HSE06 run on Sr-åkermanite (Sr2MgSi2O7) (P-421m) finished: energy of formation = -3.14 eV per atom [expt.: formation enthalpy -921.74 kcal/mol (298 K)]
HSE06 run on CdO, (101)-oriented slab, thickness ≈ 10 Å, Mg substituted for the outermost Cd finished: calculated band gap = 2.29 eV
PBEsol run on CSi2Sn(1 0 0) surface (Fmm2, No. 42), 12.8 Å thick finished: electron affinity = 4.16 eV
HSE06 run on ScInAl, (11-20) film, about 14 Å thick finished: density of states within about 0.2 eV of the Fermi level = 0.360 states/eV per atom